Within r2SCAN shifted to the HSE06 gap, RbCmW₂O₈ in C2/c is found to have a refractive index n for 589 nm light polarised at 57° to the c axis of 2.07, a refractive index at 589 nm in a direction 16° from the a axis of 2.11 and a refractive index along the b axis at 589 nm of 2.13.